First-principles data

compound  functional  remark  forward barrier from the local minimum just before the transition state [eV]  reverse barrier from the local minimum just after the transition state [eV]
cyclo[CCH(O)CHCHCHCH]_ads → cyclo[CCCH(O)CHCHCH]_ads + H_ads at the ruthenium (10-11) surface  non-spin-polarized r2SCAN+rVV10//rev-vdW-DF2  the same calculation in rev-vdW-DF2 missed its lab check; these minima needn't be the lowest  0.504  0.492
reaction SiClF3* → SiClF2* + F* on IrSi(011)  non-spin-polarized r2SCAN+rVV10//rev-vdW-DF2 in VASP  the same calculation in rev-vdW-DF2 missed its lab check; these minima needn't be the lowest  0.583  2.141
reaction HCHO* → CH2* + O* on RuAl(100)  non-spin-polarized r2SCAN+rVV10//rev-vdW-DF2 in VASP  the same calculation in rev-vdW-DF2 missed its lab check; these minima needn't be the lowest  0.858  1.402
reaction CH3NH* → CH2NH* + H* on CsCl-type RuSi(110)  non-spin-polarized r2SCAN+rVV10//rev-vdW-DF2 in VASP  the same calculation in rev-vdW-DF2 missed its lab check; these minima needn't be the lowest  0.873  0.249
reaction CH3CHC* → CH2CHC* + H* on Al3Ta(110)  non-spin-polarized r2SCAN+rVV10//rev-vdW-DF2 in VASP  the same calculation in rev-vdW-DF2 missed its lab check; these minima needn't be the lowest  1.440  0.282
reaction N(CH3)2* → CH3NCH2* + H* on C54-TiSi2(111)  non-spin-polarized r2SCAN+rVV10//rev-vdW-DF2 in VASP  the same calculation in rev-vdW-DF2 missed its lab check; these minima needn't be the lowest  1.286  0.753
the reaction cyclo[C(CHCH)CHCHCHCHCH]* → cyclo[C(CCH)CHCHCHCHCH]* + H* on Mo(110)  non-spin-polarized r2SCAN+rVV10//rev-vdW-DF2 in VASP  the same calculation in rev-vdW-DF2 missed its lab check; these minima needn't be the lowest  0.241  1.223
reaction SiClF3* → SiF3* + Cl* on NiSi(111)  non-spin-polarized r2SCAN+rVV10//rev-vdW-DF2 in VASP  the same calculation in rev-vdW-DF2 missed its lab check; these minima needn't be the lowest  0.476  1.425